First-principles data

Crystal, Symmetry, System, Method, Remark, Result
CuPtBa2Sb2, P-6m2, -, OFR2, doubtful, electronic DOS in a window of about ±0.4 eV centered on the Fermi energy 0.374 states/eV per atom
PdBaP, P213, -, DFT-PBEsol, -, electronic DOS in a window of about ±0.4 eV centered on the Fermi energy 0.424 states/eV per atom
Zr2HfSrN4, R3m, "Mo_{Zr} (site 2 of 2), 1 in 8", r2SCAN+SOC, -, electronic DOS in a window of about ±0.4 eV centered on the Fermi energy 0.213 states/eV per atom
merenskyite (PdTe2), -, "Hf_{Pd}, 1 in 9", HSE12, -, electronic DOS in a window of about ±0.4 eV centered on the Fermi energy 0.321 states/eV per atom
Ti5NbCo6, C2/m, "Ir substituting for Co (next to 5 Co, 2 Nb and 6 Ti), 1 in 12", DFT-PBEsol, doubtful: it relaxed to a cell whose proportions differ from the given one's by over 8%, electronic DOS in a window of about ±0.4 eV centered on the Fermi energy 0.899 states/eV per atom
SnPd14Sb, P4/mmm, -, DFT (LDA), -, electronic DOS in a window of about ±0.4 eV centered on the Fermi energy 1.050 states/eV per atom
D019 SnMn3, -, "Au_{Sn}, 1 in 6", TM, -, electronic DOS in a window of about ±0.4 eV centered on the Fermi energy 0.936 states/eV per atom; spin polarisation in the vicinity of the Fermi level -45.76 %; M_tot per cell 63.5 Bohr magnetons; largest single-site spin moment (m_max) 3.548 Bohr magnetons
Zr2Hf2C3O, R-3m, -, DFT-HSE06, -, electronic DOS in a window of about ±0.4 eV centered on the Fermi energy 0.247 states/eV per atom
Al4GaIr, Fddd, "Ru_{Ir}, 1 in 4", DFT-r2SCAN, -, electronic DOS in a window of about ±0.4 eV centered on the Fermi energy 0.322 states/eV per atom
Cu6PdPt5, P2/m, "Co_{Pt} (next to 8 Cu and 4 Pt), 1 in 10", GAM, -, electronic DOS in a window of about ±0.4 eV centered on the Fermi energy 0.869 states/eV per atom; spin polarisation in the vicinity of the Fermi level -23.40 %; M_tot per cell 2.704 Bohr magnetons; largest single-site spin moment (m_max) 2.072 Bohr magnetons
InSc2Mg, C2/m, -, DFT (LDA), -, electronic DOS in a window of about ±0.4 eV centered on the Fermi energy 0.909 states/eV per atom
Ni7Co5Fe4, P2/m, -, DFT-HSE06, -, electronic DOS in a window of about ±0.4 eV centered on the Fermi energy 0.278 states/eV per atom; spin polarisation in the vicinity of the Fermi level -27.49 %; largest single-site spin moment (m_max) 3.336 Bohr magnetons
Sn4Cu3AgCa2, P-4m2, "neutral Cu_{Sn} (site 1 of 3), 30-atom cell", DFT-r2SCAN, -, electronic DOS in a window of about ±0.4 eV centered on the Fermi energy 0.392 states/eV per atom
AgPd4Ca2Sb3, P-4m2, -, WC, -, electronic DOS in a window of about ±0.4 eV centered on the Fermi energy 0.450 states/eV per atom
MoW2Ta, P4/mmm, "Sc_{Ta}, 1 in 8", DFT-PBEsol, -, electronic DOS in a window of about ±0.4 eV centered on the Fermi energy 0.464 states/eV per atom
Al4Mn2Hf, I4/mmm, -, DFT-r2SCAN, -, electronic DOS in a window of about ±0.4 eV centered on the Fermi energy 0.447 states/eV per atom; spin polarisation in the vicinity of the Fermi level -18.38 %; largest single-site spin moment (m_max) 3.002 Bohr magnetons
Al4TaTi, Cmcm, -, DFT (LDA), -, electronic DOS in a window of about ±0.4 eV centered on the Fermi energy 0.449 states/eV per atom
W2Ta, I4/mmm, -, DFT-PBEsol, -, electronic DOS in a window of about ±0.4 eV centered on the Fermi energy 0.416 states/eV per atom
Bi2La6AsTe3, P-1, "neutral V_{La} (next to 1 As, 2 Bi and 3 Te), 36-atom cell", r2SCAN+SOC, -, electronic DOS in a window of about ±0.4 eV centered on the Fermi energy 0.396 states/eV per atom
Nb2VMo, Fm-3m, -, HSEsol, -, electronic DOS in a window of about ±0.4 eV centered on the Fermi energy 1.025 states/eV per atom
Mg4Hg3SnS6Te2, I4mm, -, DFT-r2SCAN, -, electronic DOS in a window of about ±0.4 eV centered on the Fermi energy 0.140 states/eV per atom; formation energy referenced to the P4mm phases of Hg2Mg2S3Te and Sn2Mg2S3Te 17.54 meV atom⁻¹
NbTa2N3, P63/mmc, "Sb_{Ta}, 1 in 16", DFT-r2SCAN, -, electronic DOS in a window of about ±0.4 eV centered on the Fermi energy 0.271 states/eV per atom
Pd2BaSb2, P4/nmm, "Pb_{Sb} (4-fold site), 1 in 12", DFT-PBEsol, doubtful: it relaxed to a cell whose proportions differ from the given one's by over 8%, electronic DOS in a window of about ±0.4 eV centered on the Fermi energy 0.517 states/eV per atom
Al8LaCa3, R3m, -, vdW-DF-cx, -, electronic DOS in a window of about ±0.4 eV centered on the Fermi energy 0.532 states/eV per atom
InWTi2, P4/mmm, "neutral V_{W}, 32-atom cell", DFT-PBEsol, -, electronic DOS in a window of about ±0.4 eV centered on the Fermi energy 0.728 states/eV per atom
CaAu2, Imma, "neutral H interstitial, 24-atom cell", BEEF-vdW, -, electronic DOS in a window of about ±0.4 eV centered on the Fermi energy 0.327 states/eV per atom
CrNi5, P-62m, -, r2SCAN+rVV10, -, electronic DOS in a window of about ±0.4 eV centered on the Fermi energy 1.197 states/eV per atom; spin polarisation in the vicinity of the Fermi level -20.80 %; largest single-site spin moment (m_max) 2.452 Bohr magnetons
MoVGe4, Cmme, -, rSCAN, -, electronic DOS in a window of about ±0.4 eV centered on the Fermi energy 0.355 states/eV per atom
WTa3, P4/mmm, -, DFT-r2SCAN, -, electronic DOS in a window of about ±0.4 eV centered on the Fermi energy 1.046 states/eV per atom
In5CoSc, P4/mmm, "neutral Sc_{Co}, 28-atom cell", DFT-PBEsol, -, electronic DOS in a window of about ±0.4 eV centered on the Fermi energy 0.527 states/eV per atom
Pt5Fe, C2/m, -, DFT-PBEsol, -, electronic DOS in a window of about ±0.4 eV centered on the Fermi energy 1.022 states/eV per atom; largest single-site spin moment (m_max) 3.179 Bohr magnetons
ordered Ta0.5Nb0.5C, P-1, "neutral V_{C} (site 5 of 5), 32-atom cell", DFT-PBEsol, -, electronic DOS in a window of about ±0.4 eV centered on the Fermi energy 0.349 states/eV per atom